First-principles data

At the LDA level, neutral antisite tin on the selenium sublattice (next to 6 Pb) in lead cadmium tin selenide Pb2Cd2SnSe5 (#12) (30-atom supercell, referenced to the pure elements) (remark: doubtful: it includes the strain energy of another functional's geometry) shows an E_f of 2.56 eV.

At the N12 level, a neutral interstitial fluorine atom in ordered Ga0.75Al0.25Sb (#115) (32-atom supercell, referenced to the pure elements) (remark: doubtful: it includes the strain energy of another functional's geometry) shows an E_f of -2.48 eV.

At the PET-OMat-S (machine-learned potential) level, a neutral Hf vacancy (11-fold site) in Hf2Ge (P-62m) (27-atom cell, Ge-rich) shows an E_f of 2.06 eV.

At the r2SCAN+D4+SOC level, a neutral missing strontium atom (9-fold site) in strontium mercury phosphide Sr2HgP2 (#36) (30-atom supercell, referenced to the pure elements) (remark: doubtful: it includes the strain energy of another functional's geometry) shows an E_f of 4.82 eV.

According to HSE06, a neutral I vacancy in SrCaNI (P63mc) (32-atom cell, from the pure elements) (remark: doubtful: it includes the strain energy of another functional's geometry) has an E_f of 3.42 eV.

According to HSE06+D3(BJ), a neutral missing boron atom (site 1 of 5) in Al3B5N5P3 (#8) (32-atom supercell, referenced to the pure elements) (remark: doubtful: it includes the strain energy of another functional's geometry) has an E_f of 4.40 eV.

At the r2SCAN+rVV10 level, a neutral missing iron atom (site 2 of 2) in Fe-Co-Pt compound Fe2CoPt (#119) (36-atom supercell, referenced to the pure elements) (remark: doubtful: it includes the strain energy of another functional's geometry) shows an E_f of 1.51 eV.

At the SevenNet-0 (machine-learned potential) level, a neutral missing strontium atom (site 2 of 2) in strontium copper arsenide Sr3Cu4As4 (#164) (33-atom supercell, referenced to the pure elements) shows an E_f of 3.44 eV.

According to HSE06, a neutral missing lanthanum atom in La2Ir4GeAs3 (#115) (30-atom supercell, referenced to the pure elements) (remark: doubtful: it includes the strain energy of another functional's geometry) has an E_f of 5.15 eV.

According to HSE06, a neutral missing sulfur atom (site 3 of 5) in a sheet of Sn2PtS5Se (27-atom supercell, referenced to the pure elements) has an E_f of 1.71 eV.

At the PBEsol level, a neutral missing antimony atom (site 5 of 5) in Ga4Al2AsSb5 (#1) (36-atom supercell, referenced to the pure elements) shows an E_f of 2.71 eV.

At the LDA level, neutral interstitial antimony in ordered AlP0.6Sb0.4 (#44) (50-atom supercell, referenced to the pure elements) (remark: doubtful: it includes the strain energy of another functional's geometry) shows an E_f of 3.37 eV.

According to HSE06, a neutral Mo-on-Ta antisite in TaNb2W4Mo (Pmmm) (32-atom cell, from the pure elements) (remark: doubtful: it includes the strain energy of another functional's geometry) has an E_f of -0.06 eV.

According to r2SCAN, neutral antisite copper on the antimony sublattice (4-fold site) in lanthanum copper palladium antimonide LaCuPdSb2 (#129) (40-atom supercell, referenced to the pure elements) has an E_f of 0.38 eV.

At the r2SCAN level, a neutral O vacancy (site 1 of 4) in HfSn3O8 (P2) (24-atom cell, from the pure elements) shows an E_f of 4.61 eV.

At the OFR2 level, a neutral C-on-Si antisite (site 3 of 3) in ZrSi2C3 (Pmm2) (24-atom cell, from the pure elements) (remark: doubtful: it includes the strain energy of another functional's geometry) shows an E_f of 4.70 eV.

According to HSE06, a neutral missing ruthenium atom in zirconium ruthenium antimonide Zr5RuSb3 (#193) (36-atom supercell, referenced to the pure elements) (remark: doubtful: it includes the strain energy of another functional's geometry) has an E_f of 0.60 eV.

At the HSE06 level, a neutral Al-on-Co antisite in TiCoAl4 (Amm2) (36-atom cell, from the pure elements) (remark: doubtful: it includes the strain energy of another functional's geometry) shows an E_f of 0.18 eV.

At the r2SCAN level, a neutral Hf vacancy in LaHfGe3 (P63/mmc) (30-atom cell, from the pure elements) shows an E_f of 2.77 eV.

At the OFR2 level, a neutral missing niobium atom in Nb2CuC MAX phase (32-atom supercell, referenced to the pure elements) (remark: doubtful: it includes the strain energy of another functional's geometry) shows an E_f of 3.51 eV.

At the PET-OMat-S (machine-learned potential) level, a neutral H interstitial in Ba3Au (Cmcm) (24-atom cell, Au-rich) shows an E_f of -0.62 eV.

At the r2SCAN level, a neutral Hf vacancy in Ti2Al2Hf2C5 (R-3m) (33-atom cell, from the pure elements) shows an E_f of 6.61 eV.

At the MACE-MPA-0 (machine-learned potential) level, neutral interstitial copper in Pd-Au-Cu compound PdAu6Cu (#123) (32-atom supercell, referenced to the pure elements) shows an E_f of 1.97 eV.

At the r2SCAN level, neutral interstitial sulfur in NiSO4 (#63) (48-atom supercell, referenced to the pure elements) (remark: not the ground state) shows an E_f of 4.18 eV.